Simulation summary

Task: estimate the r2SCAN result for tetragonal Sc4ZrPd5(101) surface in No. 123 (9.5 Å thick).
Answer: electronic density of states near the Fermi level (within about 0.2 eV) 0.731 states/eV per atom